Ag4AuPd4 [I4/mmm] by r2SCAN => ε2 at 0.5 eV excluding the intraband (Drude) term 41, ε2 at 0.75 eV excluding the intraband (Drude) term 25, ε2 at 1 eV excluding the intraband (Drude) term 21, ε2 at 1.25 eV excluding the intraband (Drude) term 22, ε2 at 1.5 eV excluding the intraband (Drude) term 20, ε2 at 2 eV excluding the intraband (Drude) term 17